| Crystal | Functional | Remark | Result |
|---|---|---|---|
| CHCHCHCCHCHC on Rh(211) | RPBE//rev-vdW-DF2 | the same calculation in rev-vdW-DF2 missed its lab check | formation energy (against CH4(g) and H2(g)) 8.76 eV |
| Al(CH3)Cl on Ru(0001) | r²SCAN+rVV10//rev-vdW-DF2 | the same calculation in rev-vdW-DF2 missed its lab check; some starts fell apart, so it may be short-lived | formation energy (against Al(s), CH4(g), HCl(g) and H2(g)) -2.54 eV |